{"formula": "O vacancy with Mg in place of Hf beside it near the interface of monoclinic HfO2(001) on amorphous SiO2", "case": "d = 0.7 Å from interface 1 into m-HfO2", "xc": "r2SCAN meta-GGA", "remark": "one site in one model; not checked against measurements", "passivation reaction energy (negative if exothermic) exchanging atoms with hcp Mg and hcp Hf (Fermi level at mid-gap of monoclinic HfO2) [eV]": 1.92}